{"compound": "GaAl5Sb3As3", "space_group": "P3m1", "method": "PET-OMAD-S (machine-learned potential)", "elastic constant C44 [GPa]": 25.41, "Poisson's ratio (Hill average)": 0.279, "Vickers hardness (empirical estimate) [GPa]": 4.394, "longitudinal speed of sound in a polycrystal [km/s]": 4.728, "transverse speed of sound in a polycrystal [km/s]": 2.618, "elastic Debye temperature [K]": 293.5}
{"compound": "BaRaSe2", "space_group": "P4/mmm", "system": "1 + 1 superlattice", "method": "PBEsol", "bulk modulus [GPa]": 39}